Calculated properties

## an isolated pair of neutral Mg and W atoms, lowest electronic state found, relative to the separate atoms
scalar-relativistic MP2 results
remark: not checked against measurements
pair potential V(r) at r = 0.6 Å: 698.2 eV
pair potential V(r) at r = 0.7 Å: 405.5 eV
pair potential V(r) at r = 0.8 Å: 252.5 eV

## antipolar Pbca polymorph of ZrO2 co-substituted with yttrium (6.25% of metal sites) and silicon (3.12% of metal sites) and compensated by oxygen vacancies (1.56% of oxygen sites), stress-free, one quasi-random Zr29Y2SiO63 cell
r2SCAN+rVV10 results
V/N_cation: 33.90 Å3